Simulation summary

Cd4SeS2Te (No. 8) by Stillinger-Weber (force field) -> shear modulus (Hill average) 31.13 GPa, Young's modulus (Hill average) 78.28 GPa, highest zone-centre vibration of the computed cell 355.1 cm⁻¹, Poisson's ratio (Hill average) 0.257, longitudinal speed of sound in a polycrystal 4.198 km/s, transverse speed of sound in a polycrystal 2.400 km/s
BaNa4As2 (No. 166) by PET-OMat-S+D3(BJ) (machine-learned potential) -> shear modulus (Hill average) 19.38 GPa, Young's modulus (Hill average) 47.58 GPa, elastic constant C11 64.30 GPa, elastic constant C12 18.45 GPa, elastic constant C13 13.30 GPa, elastic constant C33 47.30 GPa
HfZrRh6 (P4/mmm) by PET-OMat-S (machine-learned potential) -> shear modulus (Hill average) 109.1 GPa, Young's modulus (Hill average) 280.5 GPa, elastic constant C11 384.2 GPa, elastic constant C12 100.1 GPa, elastic constant C13 168.6 GPa, elastic constant C33 314.2 GPa
MgGeP2O8 (No. 12) by GGA-PBEsol -> shear modulus (Hill average) 71.37 GPa, Young's modulus (Hill average) 170.5 GPa, Poisson's ratio (Hill average) 0.194, longitudinal speed of sound in a polycrystal 7.074 km/s, transverse speed of sound in a polycrystal 4.358 km/s
Ag3Rb2FrAs2 (No. 166) by GGA-PBEsol -> shear modulus (Hill average) 11.70 GPa, Young's modulus (Hill average) 30.18 GPa, elastic constant C11 38.75 GPa, elastic constant C12 13.01 GPa, elastic constant C13 17.78 GPa
Mo5NbTi2 (No. 12) by MACE-MPA-0 (machine-learned potential) -> shear modulus (Hill average) 72.72 GPa, Young's modulus (Hill average) 197.0 GPa, Poisson's ratio (Hill average) 0.354, longitudinal speed of sound in a polycrystal 6.124 km/s, transverse speed of sound in a polycrystal 2.907 km/s, elastic Debye temperature 385.4 K
Sc3InO6 (P-3m1) by SevenNet-l3i5 (machine-learned potential) -> shear modulus (Hill average) 57.53 GPa, Young's modulus (Hill average) 152.9 GPa, elastic constant C11 238.6 GPa, elastic constant C12 147.7 GPa, elastic constant C13 90.63 GPa, elastic constant C33 216.6 GPa
BaH2 (Pnma) by PET-OMAD-S (machine-learned potential) -> shear modulus (Hill average) 15.04 GPa, Young's modulus (Hill average) 38.50 GPa, Poisson's ratio (Hill average) 0.280, longitudinal speed of sound in a polycrystal 3.356 km/s, transverse speed of sound in a polycrystal 1.856 km/s, elastic Debye temperature 236.4 K
GaIn3AsSb3 (No. 160) by GGA-PBEsol -> shear modulus (Hill average) 23.03 GPa, Young's modulus (Hill average) 59.38 GPa, elastic constant C11 80.80 GPa, elastic constant C12 31.67 GPa, elastic constant C13 27.21 GPa, elastic constant C33 89.21 GPa
CuRhTi4 (No. 65) by MACE-MPA-0 (machine-learned potential) -> shear modulus (Hill average) 65.99 GPa, Young's modulus (Hill average) 174.8 GPa, Poisson's ratio (Hill average) 0.324, longitudinal speed of sound in a polycrystal 6.260 km/s, transverse speed of sound in a polycrystal 3.193 km/s, elastic Debye temperature 429.0 K
SnAgZr4C2 (No. 187) by MACE-MPA-0 (machine-learned potential) -> shear modulus (Hill average) 58.24 GPa, Young's modulus (Hill average) 152.4 GPa, elastic constant C11 231.4 GPa, elastic constant C12 98.65 GPa, elastic constant C13 80.92 GPa, elastic constant C33 215.5 GPa
AlInBP3 (No. 8) by PET-MAD-S 1.6 (machine-learned potential) -> shear modulus (Hill average) 56.89 GPa, Young's modulus (Hill average) 141.5 GPa, Poisson's ratio (Hill average) 0.243, Vickers hardness (empirical estimate) 8.591 GPa, longitudinal speed of sound in a polycrystal 6.782 km/s, transverse speed of sound in a polycrystal 3.950 km/s
Zn2SrF6 (No. 12) by GGA-PBEsol -> shear modulus (Hill average) 22.58 GPa, Young's modulus (Hill average) 60.40 GPa, Poisson's ratio (Hill average) 0.338, longitudinal speed of sound in a polycrystal 4.685 km/s, transverse speed of sound in a polycrystal 2.320 km/s
AlGa3BSb5 (No. 44) by GGA-PBEsol -> shear modulus (Hill average) 32.59 GPa, Young's modulus (Hill average) 82.47 GPa, Poisson's ratio (Hill average) 0.265, Vickers hardness (empirical estimate) 4.920 GPa, longitudinal speed of sound in a polycrystal 4.354 km/s, transverse speed of sound in a polycrystal 2.461 km/s
Sn3Cd2O8 (No. 12) by SevenNet-0 (machine-learned potential) -> shear modulus (Hill average) 29.05 GPa, Young's modulus (Hill average) 79.39 GPa, Poisson's ratio (Hill average) 0.367, longitudinal speed of sound in a polycrystal 4.654 km/s, transverse speed of sound in a polycrystal 2.136 km/s, elastic Debye temperature 295.8 K
GaIn2Ag3O6 (No. 12) by GGA-PBEsol -> shear modulus (Hill average) 36.71 GPa, Young's modulus (Hill average) 100.8 GPa, highest zone-centre vibration of the computed cell 618.7 cm⁻¹, energy of mixing from AgInO2 and AgGaO2 in the R-3m structure 11.92 meV/atom, Poisson's ratio (Hill average) 0.373, longitudinal speed of sound in a polycrystal 4.999 km/s
Ga4PAsSb2 (No. 156) by GGA-PBEsol -> shear modulus (Hill average) 34.18 GPa, Young's modulus (Hill average) 86.30 GPa, elastic constant C11 108.0 GPa, elastic constant C12 42.58 GPa, elastic constant C13 27.16 GPa, elastic constant C33 135.4 GPa
Ag3NbSe4 (P-43m) by PET-MAD-S 1.6+D3(BJ) (machine-learned potential) -> shear modulus (Hill average) 9.56 GPa, Young's modulus (Hill average) 24.76 GPa, elastic constant C11 44.03 GPa, elastic constant C12 8.16 GPa, elastic constant C44 6.10 GPa, Poisson's ratio (Hill average) 0.295
TiGeTe (No. 129) by HSE -> shear modulus (Hill average) 73.53 GPa, Young's modulus (Hill average) 177.7 GPa, elastic constant C11 191.1 GPa, elastic constant C12 72.80 GPa, elastic constant C13 51.21 GPa, elastic constant C33 183.6 GPa
ThCaLi2Te4 (No. 10) by PET-OMat-S (machine-learned potential) -> shear modulus (Hill average) 15.13 GPa, Young's modulus (Hill average) 38.60 GPa, Poisson's ratio (Hill average) 0.276, longitudinal speed of sound in a polycrystal 2.995 km/s, transverse speed of sound in a polycrystal 1.667 km/s, elastic Debye temperature 177.2 K
CaS3 (P-421m) by PET-OMAD-S (machine-learned potential) -> shear modulus (Hill average) 26.89 GPa, Young's modulus (Hill average) 68.75 GPa, elastic constant C11 83.74 GPa, elastic constant C12 58.74 GPa, elastic constant C13 22.59 GPa, elastic constant C33 93.00 GPa
RhIr7 (Fm-3m) by GFN1-xTB (tight binding) -> shear modulus (Hill average) 107.7 GPa, Young's modulus (Hill average) 276.2 GPa, elastic constant C11 346.9 GPa, elastic constant C12 142.9 GPa, elastic constant C44 111.7 GPa, Poisson's ratio (Hill average) 0.282
Li2SiS3 (No. 9) by LC-ωPBE -> shear modulus (Hill average) 19.66 GPa, Young's modulus (Hill average) 50.80 GPa, highest zone-centre vibration of the computed cell 627.0 cm⁻¹, Poisson's ratio (Hill average) 0.292, longitudinal speed of sound in a polycrystal 5.769 km/s, transverse speed of sound in a polycrystal 3.128 km/s
Ba3SiO5 (No. 215) by GGA-PBEsol -> shear modulus (Hill average) 30.66 GPa, Young's modulus (Hill average) 81.78 GPa, elastic constant C11 113.7 GPa, elastic constant C12 66.14 GPa, elastic constant C44 36.33 GPa, Poisson's ratio (Hill average) 0.334
ordered Al0.75Ga0.25Se2 (No. 1) by PET-OMat-S+D3(BJ) (machine-learned potential) -> shear modulus (Hill average) 13.29 GPa, Young's modulus (Hill average) 33.34 GPa, highest zone-centre vibration of the computed cell 433.6 cm⁻¹, energy of mixing from GaSe2 and AlSe2 in the P-1 structure 0.459 meV/atom, Poisson's ratio (Hill average) 0.255
CdO (Fm-3m) by r²SCAN -> shear modulus (Hill average) 53.90 GPa, Young's modulus (Hill average) 144.4 GPa, elastic constant C11 226.5 GPa, elastic constant C12 111.7 GPa, elastic constant C44 51.67 GPa, Poisson's ratio (Hill average) 0.340
Mg4SSe2Te (No. 160) by PET-OMat-S (machine-learned potential) -> shear modulus (Hill average) 15.17 GPa, Young's modulus (Hill average) 40.66 GPa, elastic constant C11 66.24 GPa, elastic constant C12 31.38 GPa, elastic constant C13 28.10 GPa, elastic constant C33 73.60 GPa
ordered GaP0.4Sb0.6 (No. 160) by PET-MAD-S 1.6 (machine-learned potential) -> shear modulus (Hill average) 34.82 GPa, Young's modulus (Hill average) 86.92 GPa, elastic constant C11 105.8 GPa, elastic constant C12 33.05 GPa, elastic constant C13 29.12 GPa, elastic constant C33 124.6 GPa
RhCs2ClBr5 (No. 107) by PET-OMat-S (machine-learned potential) -> shear modulus (Hill average) 4.69 GPa, Young's modulus (Hill average) 11.99 GPa, elastic constant C11 15.33 GPa, elastic constant C12 3.56 GPa, elastic constant C13 7.23 GPa, elastic constant C33 14.90 GPa
ordered Ti0.25Hf0.25Zr0.5 (No. 65) by PET-MAD-S 1.6 (machine-learned potential) -> shear modulus (Hill average) 22.08 GPa, Young's modulus (Hill average) 60.45 GPa, Poisson's ratio (Hill average) 0.369, longitudinal speed of sound in a polycrystal 3.704 km/s, transverse speed of sound in a polycrystal 1.687 km/s, elastic Debye temperature 202.4 K
CrP2 (No. 194) by GGA-PBEsol -> shear modulus (Hill average) 74.67 GPa, Young's modulus (Hill average) 192.4 GPa, elastic constant C11 185.4 GPa, elastic constant C12 106.0 GPa, elastic constant C13 98.57 GPa
Ba4AsP11 (P1) by GGA-PBEsol -> shear modulus (Hill average) 24.41 GPa, Young's modulus (Hill average) 61.46 GPa, highest zone-centre vibration of the computed cell 456.8 cm⁻¹, energy of mixing from BaP3 and BaAs3 in the P21/c structure 2.006 meV/atom, Poisson's ratio (Hill average) 0.259, longitudinal speed of sound in a polycrystal 4.283 km/s